First-principles data

Formula; Space group; Theory; Formation energy per atom [eV per atom]; measured
Ba3BeO5; P21/m, #11; r2SCAN; -2.55; -
Br24Li6Sn8Tl; C2, #5; HSEsol; -1.03; -
TlGaO2; R-3m; r2SCAN; -1.40; -
Ba8Bi2O11; P21/c, #14; r2SCAN; -2.42; -
Ac7NdO8Te4; P21/m, #11; r2SCAN; -3.27; -
pyrite FeS2; Pa-3; r2SCAN; -0.51; formation enthalpy = -178 kJ/mol (pyrite, 298 K)
HfO6V4; Pnma, #62; r²SCAN+U; -2.56; -
Be3NiPt2; P-3m1, #164; r2SCAN; -0.68; -
Ge3Ir2Te3; R-3, #148; r²SCAN+rVV10; -0.36; -
B3Ca4CuN6; Im-3m, #229; r²SCAN+rVV10; -1.15; -
C2V3; Cmcm, #63; PBEsol; -0.59; -
CsSi4Te4Zr4; Cmmm, #65; r²SCAN+rVV10; -0.99; -